| crystal | space group | system | functional | result |
|---|---|---|---|---|
| wurtzite GaN | P6$_{3}$mc | defect pair of Mg incorporated on the Ga sublattice and Sc incorporated on the Ga sublattice, charge -1, Cs symmetry, local vibrational mode: the 2nd highest of 3, in a phonon gap | r2SCAN meta-GGA | angle of the motion from the c axis (for the defect's Mg) 78 degrees |
| 4H-SiC | - | defect pair of N in an interstitial position and O in an interstitial position, 4H polytype, charge +1, Cs symmetry, local vibrational mode: the 3rd highest of 5 found about its light atoms, shared by the defect's N and O | r2SCAN meta-GGA | angle of the motion from the c axis (for the defect's O) 9 degrees |